Computed values

When (benzene)(1,3-cyclohexadiene)ruthenium adsorbed on a-Si3N4 slab terminated by NH2 (4.3 nm⁻²) and NH (4.3 nm⁻²) (supercell area 1.16 nm², p_gas = 10 Pa) is calculated with transition-state theory on HSE06-D3(BJ)//r2SCAN+rVV10 (remark: not checked against measurements; one patch of a glass that a learned potential made; the slab has a lower form), the log10 of the equilibrium fractional coverage by the intact molecule, ignoring reactions (250 °C) is -5.0.